Simulation summary

compound  space group  functional  result
Al2Cd2ZnTe6  #1  DFT-PBEsol  static dielectric constant ε0 11
Li12Sb3As  #221  PET-OMat-S+D3(BJ) (machine-learned potential)  V/N 15 A^3/atom